Simulation summary

crystal & space group & system & theory & result & measured \\
\hline
MgScAlTiO6 & R3 & - & r2SCAN & density 3.95 g/cm³; energy above competing phases 39 meV/atom; cohesive energy 6.48 eV/atom & - \\
Rh2Ir & P63/mmc, hexagonal & - & PBEsol & density 16.08 g/cm³; states at Fermi level 1.23 per eV per atom & - \\
Rb2W3Mo3Te3Se3 & P-6, hexagonal & - & r2SCAN & density 7.14 g/cm³; energy above competing phases 12 meV/atom; cohesive energy 4.67 eV/atom & - \\
NiSn3 & P63/m, hexagonal & - & r2SCAN & density 7.90 g/cm³; energy above competing phases 169 meV/atom; cohesive energy 3.54 eV/atom; states at Fermi level 0.35 per eV per atom & - \\
CuPd4O5 & Cccm, orthorhombic & - & r2SCAN+U & density 7.79 g/cm³; states at Fermi level 0.066 per eV per atom & - \\
GeTe2 & Ibam & - & r2SCAN+rVV10 & density 5.25 g/cm³; energy above competing phases 61 meV/atom; cohesive energy 3.01 eV/atom; states at Fermi level 0.13 per eV per atom & - \\
sodium lutetium fluoride & P-3, trigonal & - & r2SCAN & density 6.55 g/cm³; energy above competing phases 6 meV/atom; cohesive energy 5.43 eV/atom & - \\
ScZrSb2 & Pmma, orthorhombic & - & r2SCAN+rVV10 & density 6.19 g/cm³; energy above competing phases 15 meV/atom; cohesive energy 4.91 eV/atom; states at Fermi level 0.46 per eV per atom & - \\
NiPd2Ga2Al & P212121, orthorhombic & ISPIN = 1 & r2SCAN & density 8.77 g/cm³; cohesive energy 4.32 eV/atom; states at Fermi level 0.291 per eV per atom & - \\
Tl2Ti2O7 & P21/m, monoclinic & - & r2SCAN & density 7.81 g/cm³; energy above competing phases 27 meV/atom; cohesive energy 5.19 eV/atom & - \\
B-vanadium(V) oxide & - & - & r2SCAN+rVV10 & density 4.29 g/cm³; energy above competing phases 25 meV/atom; cohesive energy 5.93 eV/atom & V2O5 (Pmmn): cohesive energy = 5.6292 eV per atom (0 K); V2O5 (orthorhombic, Pmmn): density = 3.35 g/cm³ (theoretical density) \\
La5Rh3 & I-4, tetragonal & - & r2SCAN & density 7.30 g/cm³; energy above competing phases -9 meV/atom; cohesive energy 5.17 eV/atom; states at Fermi level 0.68 per eV per atom & - \\
Ti3Pt2CuO & Fd-3m, cubic & - & r2SCAN & density 10.84 g/cm³; cohesive energy 5.94 eV/atom; states at Fermi level 0.46 per eV per atom & - \\
BaY2ZrTe6 & P-31m & - & r2SCAN & density 4.72 g/cm³; energy above competing phases 43 meV/atom; cohesive energy 4.53 eV/atom & - \\
HgBe3F6 & Cm & no spin & r2SCAN+rVV10 & density 3.35 g/cm³; cohesive energy 4.86 eV/atom & - \\
CuSi2P3 & P31 & - & r2SCAN+rVV10 & density 3.32 g/cm³; energy above competing phases 6 meV/atom; cohesive energy 4.33 eV/atom & - \\
Sc5N4 & R-3m & - & r2SCAN & density 4.01 g/cm³; energy above competing phases 16 meV/atom; cohesive energy 6.30 eV/atom; states at Fermi level 0.28 per eV per atom & - \\
Cs3NiO3 & P21/c & - & r2SCAN+U & density 5.11 g/cm³; energy above competing phases 7 meV/atom & - \\
Ba3CdCo2O6 & C2, monoclinic & - & r2SCAN+U & density 5.78 g/cm³; energy above competing phases 30 meV/atom & - \\
Sr4SnTe5 & R-3m, rhombohedral & - & r2SCAN+rVV10 & density 5.09 g/cm³; energy above competing phases 26 meV/atom; cohesive energy 4.04 eV/atom & - \\
ScPtP & F-43m, cubic & - & r2SCAN+rVV10 & density 8.39 g/cm³; energy above competing phases 140 meV/atom; cohesive energy 5.83 eV/atom & - \\
GaSi2P & I-42d & - & r2SCAN & density 3.26 g/cm³; cohesive energy 3.96 eV/atom & - \\
Li2MgHg & Fm-3m, cubic & - & r2SCAN & density 5.65 g/cm³; energy above competing phases 40 meV/atom; cohesive energy 1.60 eV/atom; states at Fermi level 0.31 per eV per atom & - \\
CuAuO2 & P21/c & - & r2SCAN+U & density 9.29 g/cm³; energy above competing phases 112 meV/atom & - \\